{"formula": "low quartz (O₂Si)", "case": "Crᵢ", "xc": "hybrid DFT (HSE06)", "distance from the Cr atom to its nearest neighbour, O (charge +3) [Å]": 1.95, "distance from the Cr atom to its nearest neighbour, O (charge +2) [Å]": 2.00, "distance from the Cr atom to its nearest neighbour, O (charge +1) [Å]": 2.07, "distance from the Cr atom to its nearest neighbour, O (charge 0) [Å]": 1.94, "distance from the Cr atom to its nearest neighbour, O (charge -1) [Å]": 2.21, "distance from the Cr atom to its nearest neighbour, O (charge -2) [Å]": 1.99}
{"formula": "ordered PbZr₀.₅Ti₀.₅O₃", "sg": "R3m, rhombohedral", "case": "Cr_Zr", "xc": "hybrid DFT (HSE06)", "distance from the Cr atom to its nearest neighbour, O (charge -1) [Å]": 1.95, "displacement of the Cr atom from the lattice site (charge -1) [Å]": 0.19}
{"formula": "alpha-Ga₂O₃", "case": "Crᵢ", "xc": "DD-RSH-CAM", "remark": "this charge state isn't settled", "distance from the Cr atom to its nearest neighbour, O (charge +6) [Å]": 1.86, "distance from the Cr atom to its nearest neighbour, O (charge +4) [Å]": 1.76, "distance from the Cr atom to its nearest neighbour, O (charge +3) [Å]": 1.95, "distance from the Cr atom to its nearest neighbour, O (charge +2) [Å]": 2.02}
{"formula": "normal spinel Al₂MgO₄", "case": "Cr_Mg", "xc": "DD-RSH-CAM", "distance from the Cr atom to its nearest neighbour, O (charge +4) [Å]": 1.60, "displacement of the Cr atom from the lattice site (charge +4) [Å]": 0.02, "distance from the Cr atom to its nearest neighbour, O (charge +3) [Å]": 1.68, "displacement of the Cr atom from the lattice site (charge +3) [Å]": 0.01, "distance from the Cr atom to its nearest neighbour, O (charge +2) [Å]": 1.77, "displacement of the Cr atom from the lattice site (charge +2) [Å]": 0.00}
{"formula": "hexagonal La₂O₃", "sg": "P3̄m1, trigonal", "case": "Cr_La", "xc": "DFT (r2SCAN)", "distance from the Cr atom to its nearest neighbour, O (charge -3) [Å]": 1.99, "displacement of the Cr atom from the lattice site (charge -3) [Å]": 1.03}
{"formula": "baddeleyite-type HfO₂", "case": "Cr_Hf", "xc": "DD-RSH-CAM", "distance from the Cr atom to its nearest neighbour, O (charge -2) [Å]": 1.98, "displacement of the Cr atom from the lattice site (charge -2) [Å]": 0.48}
{"formula": "ferroelectric LiNbO3", "sg": "R3c", "case": "Cr on Nb's site", "xc": "hybrid DFT (HSE06)", "distance from the Cr atom to its nearest neighbour, O (charge +1) [Å]": 1.62, "displacement of the Cr atom from the lattice site (charge +1) [Å]": 0.05, "distance from the Cr atom to its nearest neighbour, O (charge 0) [Å]": 1.62, "displacement of the Cr atom from the lattice site (charge 0) [Å]": 0.06, "distance from the Cr atom to its nearest neighbour, O (charge -1) [Å]": 1.78, "displacement of the Cr atom from the lattice site (charge -1) [Å]": 0.05}
{"formula": "Cr on Mo's site beside O on S's site in free-standing monolayer 2H-MoS2", "xc": "hybrid DFT (HSE06)", "remark": "such sites, shapes and spins missed their lab check", "distance from the Cr atom to its nearest neighbour, O (charge +1) [Å]": 1.95, "Bader charge of the Cr atom (charge +1) [e]": 1.33, "distance from the O atom to its nearest neighbour, Cr (charge +1) [Å]": 1.95, "Bader charge of the O atom (charge +1) [e]": -1.08, "distance from the Cr atom to its nearest neighbour, O (charge 0) [Å]": 1.98, "Bader charge of the Cr atom (charge 0) [e]": 1.32}
{"formula": "Cu2O", "sg": "Pn-3m", "case": "interstitial Cr", "xc": "DFT (r2SCAN)", "remark": "the guest may have taken a host atom's site", "distance from the Cr atom to its nearest neighbour, O (charge +2) [Å]": 1.92, "distance from the Cr atom to its nearest neighbour, O (charge +1) [Å]": 1.94}
{"formula": "N₂OSi₂", "sg": "Cmc2₁, orthorhombic", "case": "Crᵢ", "xc": "DD-RSH-CAM", "distance from the Cr atom to its nearest neighbour, O (charge +3) [Å]": 1.95, "distance from the Cr atom to its nearest neighbour, O (charge +2) [Å]": 2.10, "distance from the Cr atom to its nearest neighbour, O (charge +1) [Å]": 2.29, "distance from the Cr atom to its nearest neighbour, O (charge -1) [Å]": 2.31, "distance from the Cr atom to its nearest neighbour, N (charge -3) [Å]": 2.03}
{"formula": "HfZrO4", "sg": "P21", "case": "Cr on Hf's site, an ordered alloy", "xc": "hybrid DFT (HSE06)", "remark": "this charge state isn't settled", "distance from the Cr atom to its nearest neighbour, O (charge -3) [Å]": 2.04, "displacement of the Cr atom from the lattice site (charge -3) [Å]": 0.20}